First-principles data

At the r2SCAN ΔSCF on r2SCAN+rVV10 geometries level, a surface Hf atom (bonded to 5 F and 2 O, and to Cl of the adsorbate; 1.0 Å below the adsorbate-free surface's top heavy atom) beside intact adsorbed TaCl5 on monoclinic HfO2(-111) fluorinated to 18.3 F atoms/nm² (θ = 0.76 nm⁻²) (remark: its lab check passed, but had no case like this; the surface is metastable, as it has a lower form; partly dissociated, with a bond stretched by over 18%; its calibration, in a metal, may not carry over; a bond of the surface opens; less sure, as electrons probably drifted into a level that the hole pulls down; less sure for a transition metal in a compound) shows a Hf 4f7/2 core ionization energy (relative to the vacuum level of the surface with no adsorbate, calibrated using one experimental peak) of 25.73 eV.